zinc-blende GaN (#216) by PET-OMAD-S+D3(BJ) (machine-learned potential) => relative energy vs. the wurtzite polymorph 5.04 meV/atom
rock-salt AlN by WC (remark: doubtful: it includes the strain energy of another functional's geometry) => relative energy vs. the wurtzite polymorph 117.0 meV/atom